Calculated properties

KCuH$_2$ (I4/mcm)
functional: r²SCAN+rVV10
energy of formation: -0.06 eV/atom

Sr$_2$FeOsO$_6$ (Fm$\bar{3}$m)
functional: DFT-r2SCAN
volume: 12.2 Å³/atom

NaZnAlAs$_2$ (I$\bar{4}$m2)
functional: DFT-HSE06
calculated least direct gap: 1.51 eV

NaSiO2(OH) (P21)
functional: DFT-HSE06
calculated band gap: 6.37 eV

YCrSiO$_5$ (C2/c)
functional: r²SCAN+U
net moment: 0.00 μB/atom

Cu3P (P-3m1)
functional: DFT-r2SCAN
density: 7.39 g/cm³
energy above competing phases: 83 meV/atom
cohesive energy: 3.78 eV/atom
states at Fermi level: 0.13 per eV per atom
experimental value: Cu3P (P63cm): density 7.15 g/cm³

Hg$_2$P$_2$Se$_6$ (P$\bar{3}$1c)
functional: r²SCAN+rVV10
energy of formation: -0.17 eV/atom

Ba$_2$ScVO$_6$ (Fm$\bar{3}$m)
functional: DFT-r2SCAN
net moment: 0.00 μB/atom

Be$_2$TcN$_3$ (Cm)
functional: DFT-r2SCAN
volume: 8.9 Å³/atom

Sc$_4$N$_2$S$_3$ (C2/m), compare: mixture
functional: DFT (LDA)
volume in LDA: 16.45 Å³ per atom
formation energy in LDA: -2.088 eV per atom

Ir$_2$AsPS$_2$ (P2$_1$)
functional: DFT-HSE06
calculated band gap: 2.35 eV

InPaF$_6$ (Cmme)
functional: DFT-HSE06
calculated least direct gap: 2.74 eV

Mg2MnO3 (P-3m1)
functional: r²SCAN+U
volume: 9.8 Å³/atom

Li4GeS4 (I-42m)
functional: DFT-r2SCAN
density: 2.09 g/cm³
cohesive energy: 3.59 eV/atom
experimental value: Li4GeS4 (orthorhombic, Pnma): density 2.248 g/cm³ (X-ray density)

RbTaN2Br6 (I-4m2)
functional: r²SCAN+rVV10
energy of formation: -1.06 eV/atom

LiCo(CO$_3$)$_2$ (R$\bar{3}$)
functional: r²SCAN+U
energy of formation: -1.61 eV/atom

Sm$_2$MoSiO$_8$ (I$\bar{4}$m2)
functional: DFT-r2SCAN
energy of formation: -3.11 eV/atom

Mn$_5$Se$_2$S$_3$ (R3m)
functional: r²SCAN+rVV10
energy of formation: -1.01 eV/atom

Ba$_3$Lu$_2$Au$_2$O$_5$ (I4/mmm)
functional: HSE06+D3
volume: 19.4 Å³/atom

LiLaIrIn$_4$ (P4/mmm)
functional: DFT-r2SCAN
volume: 23.9 Å³/atom

CuMnO$_2$F$_2$ (Cmmm)
functional: r²SCAN+rVV10
energy of formation: -1.83 eV/atom

CuMg$_3$AlS$_5$ (P3m1)
functional: DFT-HSE06
energy of formation: -1.27 eV/atom

Sc$_3$Ta$_5$V$_{16}$ (P$\bar{4}$3m)
functional: DFT-r2SCAN
largest atomic moment: 0.99 μB
magnetisation: 0.27 T
size of the spin polarisation at Fermi level: 34 %
lead of parallel spins over the best other order: 50 meV per magnetic atom

ZnGe$_3$As$_2$ (I$\bar{4}$m2)
functional: rev-vdW-DF2
density: 5.15 g/cm³
energy above competing phases: 22 meV/atom
states at Fermi level: 0.06 per eV per atom